DFT results

Ag2CdGeTeSe3 [P1]; r2SCAN+rVV10; E_f: -0.30 eV atom⁻¹
yavapaiite-type BaHf(PO4)2; r2SCAN meta-GGA; E_f: -3.10 eV atom⁻¹
CoIn11Mo12O48 [Cm]; r2SCAN+U; E_f: -1.94 eV atom⁻¹
CaSbO3 [R3]; r2SCAN meta-GGA; E_f: -2.21 eV atom⁻¹